* BaRhAsO6 in P312: r²SCAN harmonic average of the effective mass of holes over crystal directions 1.538 m_0, largest local spin magnetic moment μ_spin 0.970 Bohr magnetons
* TiAsPS6 in R3, no. 146: rVV10 harmonic average of the effective mass of holes over crystal directions 1.341 m_0, Voigt–Reuss–Hill shear modulus 13.91 GPa, VRH-averaged elastic modulus E 34.41 GPa, elastic stiffness coefficient c11 61.94 GPa, elastic stiffness coefficient c12 19.83 GPa, elastic stiffness coefficient c13 3.83 GPa
* LiHg2TlS4 in I-42m, no. 121: HISS harmonic average of the effective mass of holes over crystal directions 0.380 m_0
* CaNbSbO6 in Cm, no. 8: MS1 (remark: doubtful) harmonic average of the effective mass of holes over crystal directions 2.624 m_0
* BaSrAuSb in F-43m: TM harmonic average of the effective mass of holes over crystal directions 0.230 m_0
* SrAs2Se2S2 in P1, no. 1: r²SCAN (remark: doubtful) harmonic average of the effective mass of holes over crystal directions 1.318 m_0
* yttrium monoaluminate in P21/m, no. 11: DFT-LDA (remark: doubtful) harmonic average of the effective mass of holes over crystal directions 1.894 m_0
* LiBeBi in P63mc, no. 186: GGA-PBEsol harmonic average of the effective mass of holes over crystal directions 0.147 m_0, Voigt–Reuss–Hill shear modulus 39.83 GPa, VRH-averaged elastic modulus E 94.90 GPa, elastic stiffness coefficient c11 110.7 GPa, elastic stiffness coefficient c12 30.36 GPa
* BaLaNO in R3m, no. 160: GGA-PBEsol harmonic average of the effective mass of holes over crystal directions 1.069 m_0
* Hf2TiS5Se in Cm: r²SCAN harmonic average of the effective mass of holes over crystal directions 0.411 m_0
* GaBNAs in Amm2, no. 38: rev-vdW-DF2 harmonic average of the effective mass of holes over crystal directions 0.289 m_0, Voigt–Reuss–Hill shear modulus 31.51 GPa, VRH-averaged elastic modulus E 84.19 GPa, ν_H 0.336, longitudinal sound velocity v_l (polycrystalline) 5.504 km/s
* In4Si3GeO14 in R-3m, no. 166: GGA-PBEsol harmonic average of the effective mass of holes over crystal directions 3.096 m_0, Voigt–Reuss–Hill shear modulus 96.88 GPa, VRH-averaged elastic modulus E 255.3 GPa, highest Γ-point phonon frequency of the simulation cell 838.4 cm-1, enthalpy of mixing ΔH_mix from the Fd-3m end members In2Si2O7 and In2Ge2O7 -2.224 meV per atom, ν_H 0.318